Simulation summary

r2SCAN+rVV10 run on Sc2SnC (P63/mmc) finished: modulus of elasticity in shear = 70.8 GPa, Young's modulus E = 173 GPa
r²SCAN run on HfTiC2 (I41/amd) finished: E_form = -0.97 eV per atom
PBEsol+DMFT at 600 K run on Ba2TaO4 (I4/mmm) finished: minimum of the magnetic-ion character at the VBM and at the CBM (DMFT, 0 if gapless or if the gap is set by a wide band) = 0.00 %
r²SCAN run on Ti5Sn3 (10-12) (P63/mcm) finished: workfunction = 4.28 eV
r²SCAN run on SrCaTi2O6 (110) (Cmcm) finished: surface energy γ = 1.22 J/m^2
r2SCAN+rVV10 run on Rb2SiCl6 (Fm-3m) finished: B0 = 19 GPa
r²SCAN run on FeCoB2 (Pmn21) finished: E_form = -0.24 eV per atom
r²SCAN run on B33 HfNi (Cmcm) finished: modulus of elasticity in shear = 35 GPa, Young's modulus E = 98 GPa
r²SCAN run on Ti2MoC2 (C2/m) finished: theoretical density = 6.06 g/cm^3, ΔE vs. competing phases = 126 meV per atom, cohesion energy = 6.70 eV per atom, density of states at the Fermi level = 0.51 per eV per atom
r2SCAN+U run on Fe2GaO2(BO3) (Pbam) finished: E_form = -2.04 eV per atom
r²SCAN run on D022 TaAl3 (001) finished: surface energy γ = 2.22 J/m^2
r²SCAN run on Fe3Ni8 (112) (C2/m) finished: surface energy γ = 2.41 J/m^2